[r²SCAN] Zn at the Σ13 symmetric tilt grain boundary of fcc Cu with boundary plane (510) and tilt axis [001], area per solute atom of 0.98 nm² (remark: not checked against measurements): free-surface segregation energy from a substitutional site in bulk Cu (negative if bound) (solute left where the cleavage finds it) = -0.27 eV